C₁₁H₉NO₄ in No. 4 / r²SCAN+rVV10 shifted to the HSE06 gap / threshold energy for direct absorption of 1 per micrometer 4.09 eV / calculated absorption onset relative to the band gap 0.03 eV / threshold energy for direct absorption of 10 per micrometer 4.37 eV / linear absorption coefficient (direct transitions, 589 nm) 0.00 per μm / maximum theoretical PV efficiency for a 0.5-micrometer-thick absorber (direct absorption only) 0.0 %
Na₂NiBr₄ in No. 65 / r²SCAN+U+rVV10 shifted to the HSE06 gap / threshold energy for direct absorption of 1 per micrometer 3.87 eV / calculated absorption onset relative to the band gap 0.17 eV / threshold energy for direct absorption of 10 per micrometer 4.12 eV / linear absorption coefficient (direct transitions, 589 nm) 0.00 per μm / maximum theoretical PV efficiency for a 0.5-micrometer-thick absorber (direct absorption only) 0.1 %
GaAm3O6 in Cmc21 / r²SCAN shifted to the HSE06 gap / threshold energy for direct absorption of 1 per micrometer 2.78 eV / calculated absorption onset relative to the band gap 0.11 eV / threshold energy for direct absorption of 10 per micrometer 2.86 eV / linear absorption coefficient (direct transitions, 589 nm) 0.00 per μm / maximum theoretical PV efficiency for a 0.5-micrometer-thick absorber (direct absorption only) 7.0 %
C₂₇H₂₆O₅S in No. 1 / r²SCAN+rVV10 shifted to the HSE06 gap / threshold energy for direct absorption of 1 per micrometer 4.65 eV / calculated absorption onset relative to the band gap 0.07 eV / threshold energy for direct absorption of 10 per micrometer 5.18 eV / linear absorption coefficient (direct transitions, 589 nm) 0.00 per μm / maximum theoretical PV efficiency for a 0.5-micrometer-thick absorber (direct absorption only) 0.0 %
nitryl fluoride (NO₂F) in No. 14 / r²SCAN+rVV10 shifted to the HSE06 gap / threshold energy for direct absorption of 1 per micrometer 6.51 eV / calculated absorption onset relative to the band gap 0.04 eV / threshold energy for direct absorption of 10 per micrometer 7.26 eV / linear absorption coefficient (direct transitions, 589 nm) 0.00 per μm / maximum theoretical PV efficiency for a 0.5-micrometer-thick absorber (direct absorption only) 0.0 %
SrZnF₄ in No. 14 / r²SCAN shifted to the HSE06 gap / threshold energy for direct absorption of 1 per micrometer 8.15 eV / calculated absorption onset relative to the band gap 1.00 eV / threshold energy for direct absorption of 10 per micrometer 8.71 eV / linear absorption coefficient (direct transitions, 589 nm) 0.00 per μm / maximum theoretical PV efficiency for a 0.5-micrometer-thick absorber (direct absorption only) 0.0 %
Na₂Ni₃(PO₄)₂(OH)₂ in No. 12 / r²SCAN+U shifted to the HSE06 gap / threshold energy for direct absorption of 1 per micrometer 5.48 eV / calculated absorption onset relative to the band gap 0.15 eV / threshold energy for direct absorption of 10 per micrometer 5.94 eV / linear absorption coefficient (direct transitions, 589 nm) 0.00 per μm / maximum theoretical PV efficiency for a 0.5-micrometer-thick absorber (direct absorption only) 0.0 %
K₃Tl₃CrBr₈ in No. 12 / r²SCAN+U+rVV10 shifted to the HSE06 gap / threshold energy for direct absorption of 1 per micrometer 2.96 eV / calculated absorption onset relative to the band gap 0.09 eV / threshold energy for direct absorption of 10 per micrometer 5.99 eV / linear absorption coefficient (direct transitions, 589 nm) 0.00 per μm / maximum theoretical PV efficiency for a 0.5-micrometer-thick absorber (direct absorption only) 1.4 %